low-density amorphous structure of InGaZnO4 at 5.24 grams per cubic centimetre, Zn atom (bonded to 5 O; 2.51 Å from the defect) at interstitial H (charge -1; as a hydroxyl; nearest metals Zn at 2.5 Å, Ga at 2.5 Å, In at 2.6 Å, In at 2.7 Å and Zn at 3.0 Å) by HSE06 on r2SCAN geometries (remark: such values missed their lab check; a learned potential made the glass; metals trap two of the electrons, and in HSE06 such forms are almost never as stable as charge +1; includes a lasting rearrangement of the glass) → ⁶⁷Zn quadrupole coupling C_Q (eQV_zz/h) 21.6 MHz